- bare monoclinic-phase HfO₂ (1̄11) substrate, surface Hf atom (bonded to 6 O and H; 1.4 Å below the adsorbate-free surface's top heavy atom) beside intact adsorbed SiH3(NiPr2), surface coverage 0.76 nm⁻²: r²SCAN ΔSCF on r²SCAN+rVV10 geometries (remark: its lab check passed, but had no case like this; its calibration, in a metal, may not carry over; at best metastable, as a reacted form is lower; less sure for a transition metal in a compound) binding energy E_b of the hafnium 4f7/2 level with respect to the vacuum level of the surface without adsorbates (calibrated to one measured line) 21.55 eV